First-principles data

FeGeOS in Pca2$_{1}$ / DFT-r2SCAN / volume: 17.3 Å³/atom
InTl$_{3}$Cs$_{2}$Br$_{6}$ in C2/m / r2SCAN+rVV10 / volume: 39.2 Å³/atom
ZrFePt6 in P4/mmm / DFT-r2SCAN / volume: 15.5 Å³/atom
TlAuCs in P2$_{1}$/c / DFT-r2SCAN / volume: 37.6 Å³/atom
Ti3PtAl2C in Fd-3m / DFT-r2SCAN / volume: 14.0 Å³/atom
PuU$_{2}$Cs$_{2}$Te$_{6}$ in C2/m / r2SCAN+rVV10 / volume: 43.4 Å³/atom
Al$_{4}$Zn$_{3}$MgCa$_{2}$ in P$\bar{4}$m2 / DFT-r2SCAN / volume: 20.1 Å³/atom
Ga$_{2}$NaCsI$_{8}$ in R$\bar{3}$ / r2SCAN+rVV10 / volume: 40.8 Å³/atom
InTl$_{2}$Na$_{3}$I$_{6}$ in C2/m / r2SCAN+rVV10 / volume: 37.2 Å³/atom
In$_{3}$NiMg$_{3}$Ge$_{2}$ in P$\bar{6}$2m / DFT-r2SCAN / volume: 19.7 Å³/atom
TaZr$_{4}$Hf$_{3}$N$_{8}$ in R$\bar{3}$m / DFT-r2SCAN / volume: 11.7 Å³/atom
CsMnC$_{2}$O$_{6}$ in P$\bar{1}$ / r2SCAN+U / volume: 14.1 Å³/atom